Calculated properties

NbAl3 (niobium trialuminide) (I4/mmm), vacancy-assisted Sn migration, Al-site species + V_Al pair, chemical-potential range cut off by elemental precipitation or spontaneous vacancies, stability against other compounds not imposed
functional: optB86b-vdW on r2SCAN geometries
remark: the same calculation in r2SCAN missed its lab check; diffusion in real samples may be far faster
activation energy for diffusion including vacancy formation in the niobium-rich limit: 2.13 eV
activation energy for diffusion including vacancy formation in the aluminum-rich limit: 2.69 eV

Ti5Si3 (pentatitanium trisilicide) (P6_3/mcm), vacancy-assisted Be migration, Ti-site species + V_Ti pair, chemical-potential range cut off by elemental precipitation or spontaneous vacancies, stability against other compounds not imposed
functional: r2SCAN
remark: this method missed its lab check; an upper bound; diffusion in real samples may be far faster
activation energy for diffusion including vacancy formation in the titanium-rich limit: 5.30 eV
activation energy for diffusion including vacancy formation in the silicon-rich limit: 3.99 eV

MoC (P-6m2), Ni migration by the vacancy mechanism, on Mo's site, paired with a vacancy of Mo, rich limits set by the pure elements or spontaneous vacancies, ignoring other compounds
functional: r2SCAN
remark: this method missed its lab check; diffusion in real samples may be far faster
activation energy for diffusion including vacancy formation in the molybdenum-rich limit: 8.23 eV
activation energy for diffusion including vacancy formation in the carbon-rich limit: 7.80 eV

Zr (zirconium) (P6_3/mmc), vacancy-assisted Cd migration, substituting for Zr, as a complex with a vacant Zr site
functional: PBEsol on r2SCAN geometries
remark: the same calculation in r2SCAN missed its lab check on differences between solutes
intrinsic diffusion activation energy (equilibrium vacancies): 2.90 eV
Q at fixed vacancy concentration: 0.72 eV

Ti3SiC2 (titanium silicocarbide) (P6_3/mmc), vacancy-assisted Rh migration, substituting for Si, as a complex with a vacant Si site
functional: r2SCAN
remark: this method missed its lab check; a lower path may be missing; diffusion in real samples may be far faster
equilibrium-vacancy diffusion activation energy with μ_Si set to bulk Si: 2.82 eV

HfC (hafnium monocarbide) (Fm-3m), vacancy-assisted Pd migration, Hf-site species + V_Hf pair, chemical-potential range cut off by elemental precipitation or spontaneous vacancies, stability against other compounds not imposed
functional: PBEsol on r2SCAN geometries
remark: the same calculation in r2SCAN missed its lab check; a lower path may be missing; diffusion in real samples may be far faster
activation energy for diffusion including vacancy formation in the hafnium-rich limit: 11.35 eV
activation energy for diffusion including vacancy formation in the carbon-rich limit: 10.13 eV

IrO2 (iridium dioxide) (P4_2/mnm), vacancy-assisted vanadium migration, Ir-site species + V_Ir pair, chemical-potential range cut off by elemental precipitation or spontaneous vacancies, stability against other compounds not imposed
functional: r2SCAN
remark: this method missed its lab check; diffusion in real samples may be far faster
activation energy for diffusion including vacancy formation in the iridium-rich limit: 8.21 eV
activation energy for diffusion including vacancy formation in the oxygen-rich limit: 5.36 eV

RhSi (rhodium silicide) (Pnma), vacancy-assisted Ge migration, Si sublattice, paired with V_Si, lattice parameters b < a < c, rich limits at the elemental references or the onset of spontaneous vacancy formation, other compounds not considered
functional: PBEsol on r2SCAN geometries
remark: the same calculation in r2SCAN missed its lab check; diffusion in real samples may be far faster
activation energy for diffusion including vacancy formation in the rhodium-rich limit: 2.47 eV
activation energy for diffusion including vacancy formation in the silicon-rich limit: 4.24 eV

TiSi2 (titanium disilicide) (Cmcm), vacancy-assisted Co migration, substituting for Ti, with an Ti vacancy partner, cell setting a < c < b, rich conditions bounded by the elemental phases or by spontaneous vacancy formation, other compounds neglected
functional: RPBE on r2SCAN geometries
remark: the same calculation in r2SCAN missed its lab check; an upper bound; a lower path may be missing; diffusion in real samples may be far faster
activation energy for diffusion including vacancy formation in the titanium-rich limit: 5.94 eV
activation energy for diffusion including vacancy formation in the silicon-rich limit: 4.56 eV

PtAl2 (Fm-3m), Bi migration by the vacancy mechanism, on Al's site, paired with a vacancy of Al, rich limits set by the pure elements or spontaneous vacancies, ignoring other compounds
functional: optB86b-vdW on r2SCAN geometries
remark: the same calculation in r2SCAN missed its lab check; diffusion in real samples may be far faster
activation energy for diffusion including vacancy formation in the platinum-rich limit: 1.46 eV
activation energy for diffusion including vacancy formation in the aluminum-rich limit: 2.79 eV

ScAl (Pm-3m), vacancy-assisted Si migration, Al-site species + V_Al pair, chemical-potential range cut off by elemental precipitation or spontaneous vacancies, stability against other compounds not imposed
functional: PBEsol on r2SCAN geometries
remark: the same calculation in r2SCAN missed its lab check; the whole cell distorts, so it may depend on the cell's size; an upper bound; diffusion in real samples may be far faster
activation energy for diffusion including vacancy formation in the scandium-rich limit: 2.95 eV
activation energy for diffusion including vacancy formation in the aluminum-rich limit: 3.88 eV

Nb4N3 (I4/mmm), vacancy-assisted Pd migration, Nb-site species + V_Nb pair, chemical-potential range cut off by elemental precipitation or spontaneous vacancies, stability against other compounds not imposed
functional: PBEsol on r2SCAN geometries
remark: the same calculation in r2SCAN missed its lab check; diffusion in real samples may be far faster
activation energy for diffusion including vacancy formation in the niobium-rich limit: 5.28 eV
activation energy for diffusion including vacancy formation in the nitrogen-rich limit: 3.25 eV

TiB2 (P6/mmm), Hf migration by the vacancy mechanism, on Ti's site, paired with a vacancy of Ti, rich limits set by the pure elements or spontaneous vacancies, ignoring other compounds
functional: RPBE on r2SCAN geometries
remark: the same calculation in r2SCAN missed its lab check; may not be converged with the cell's size; diffusion in real samples may be far faster
activation energy for diffusion including vacancy formation in the titanium-rich limit: 11.22 eV
activation energy for diffusion including vacancy formation in the boron-rich limit: 8.11 eV

NbN (niobium mononitride) (P-6m2), vacancy-assisted Ir migration, N-site species + V_N pair, chemical-potential range cut off by elemental precipitation or spontaneous vacancies, stability against other compounds not imposed
functional: RPBE on r2SCAN geometries
remark: the same calculation in r2SCAN missed its lab check; diffusion in real samples may be far faster
activation energy for diffusion including vacancy formation in the niobium-rich limit: 3.88 eV
activation energy for diffusion including vacancy formation in the nitrogen-rich limit: 5.79 eV